First-principles data

Within HSE06, the Va_{Ga}-Mn_{Ga} associate in gallium nitride (charge +2, spin 5/2, about Cs symmetry, nucleus: Ga with 4 N at 1.93 to 1.95 Å, 5.17 Å from the atom with the most spin) (remark: a state with opposed spins is lower; the ground state is unsure; the isotropic part lacks core polarization) is found to have a ⁶⁹Ga A-tensor eigenvalue of least magnitude of -20.0 MHz, a gallium-69 hyperfine parameter along the principal axis of second-strongest coupling of -20.4 MHz and a ⁶⁹Ga principal hyperfine coupling constant (largest in magnitude) of -20.7 MHz.